First-principles data

At the HSE06 level, Cd<sub>2</sub>(CN<sub>2</sub>)S in P-4m2, tetragonal shows a calculated least direct gap of 3.18 eV, a density of 4.08 g/cm³ and an energy above competing phases of 104 meV/atom. At the Boltzmann equation in PET-MAD, on a structure that the potential relaxed and DFT didn't level, MgGeTeO6 in P312 (temperature: 300) shows a share of the lattice thermal conductivity that is tunnelling between modes at 300 K by the Boltzmann equation in a learned potential of 2.00 %, a share of the heat-carrying phonons' scattering that is by four-phonon collisions at 300 K by the Boltzmann equation in a learned potential of 3.5 %, a free path beyond which half of the heat is carried at 300 K by the Boltzmann equation in a learned potential of 48.6 nm, a lattice thermal conductivity along a at 300 K by the Boltzmann equation in a learned potential of 15.02 W/(m K), a lattice thermal conductivity along b at 300 K by the Boltzmann equation in a learned potential of 15.02 W/(m K) and a lattice thermal conductivity along c at 300 K by the Boltzmann equation in a learned potential of 6.82 W/(m K). According to r²SCAN+rVV10 with the gap of HSE06, with independent particles, Ca<sub>3</sub>MgTe<sub>4</sub> in Pm-3m, cubic has a highest principal long-wave refractive index of 2.61 and an energy of the single oscillator that stands for its dispersion of 4.3 eV. According to HSE06, OF in C2 has a calculated band gap of 5.1 eV. At the PBEsol level, WGeSi in P4/nmm shows a shear modulus of 144 GPa and a Young's modulus of 349 GPa. At the r2SCAN level, PbLa4Si3O13 in P63 (temperature: 300) shows a lattice thermal conductivity in its best direction at 300 K by the Boltzmann equation in r2SCAN of 1.29 W/(m K), a mean lattice thermal conductivity with one isotope of each element at 300 K by the Boltzmann equation in r2SCAN of 1.11 W/(m K), a share of the heat-carrying phonons' scattering that is by four-phonon collisions at 300 K by the Boltzmann equation in r2SCAN of 15.6 %, a free path beyond which half of the heat is carried at 300 K by the Boltzmann equation in r2SCAN of 13.5 nm, a lattice thermal conductivity along a at 300 K by the Boltzmann equation in r2SCAN of 1.01 W/(m K) and a lattice thermal conductivity along b at 300 K by the Boltzmann equation in r2SCAN of 1.01 W/(m K). According to HSE06+D3, KGaSe<sub>2</sub> in I-4m2, tetragonal has a magnetic moment of 0.0 μB per atom. According to r²SCAN+D4, ScSiTe in P4/nmm has a shear modulus of 44 GPa and a Young's modulus of 109 GPa. At the r²SCAN+D4 level, a (10-2) slab of Li<sub>2</sub>Ag<sub>4</sub>Te<sub>3</sub> in P2/c, monoclinic shows an ionization energy of 4.5 eV. At the r²SCAN+rVV10 level, DyInI3Br in P21/c shows a formation energy of -1.3 eV per atom. At the r2SCAN level, LuAlTeO<sub>6</sub> in P312, trigonal (temperature: 300) shows a lattice thermal conductivity along c at 300 K by the Boltzmann equation in r2SCAN of 11.55 W/(m K). At the r²SCAN+U level, W3Si2O13 in P31m shows an electronic permittivity of 3.75, a lowest optical vibration of 70 cm⁻¹, a highest vibration at Γ, with the longitudinal shift of 1216 cm⁻¹, a largest principal refractive index of 1.97 and a largest principal Born charge of W of 8.74 e. At the r2SCAN level, TiVW<sub>2</sub>C<sub>4</sub> in P-3m1, trigonal (remark: the magnetic order is undecided) shows a magnetic moment of 0.1 μB per atom. According to r2SCAN, Pb<sub>2</sub>GeO<sub>6</sub> in P4<sub>2</sub>/mnm, tetragonal (temperature: 300, grain: 50) (remark: without scattering by electrons) has a lattice thermal conductivity in its best direction at 300 K by the Boltzmann equation in r2SCAN of 9.95 W/(m K), a mean lattice thermal conductivity with one isotope of each element at 300 K by the Boltzmann equation in r2SCAN of 9.11 W/(m K), a lattice thermal conductivity along a at 300 K by the Boltzmann equation in r2SCAN of 9.95 W/(m K), a lattice thermal conductivity along b at 300 K by the Boltzmann equation in r2SCAN of 9.95 W/(m K) and a lattice thermal conductivity along c at 300 K by the Boltzmann equation in r2SCAN of 7.30 W/(m K). At the r2SCAN level, CoNi2Ga2Ge in Ama2 shows a density of 7.83 g/cm³, an energy above competing phases of 11 meV/atom, a cohesive energy of 4.23 eV/atom and a states at Fermi level of 0.34 per eV per atom. According to r²SCAN with the gap of HSE06, with independent particles, Lu<sub>3</sub>Mg<sub>2</sub>GaTi<sub>2</sub>O<sub>12</sub> in I4<sub>1</sub>/acd, tetragonal has a highest principal long-wave refractive index of 1.96 and an energy of the single oscillator that stands for its dispersion of 10.2 eV.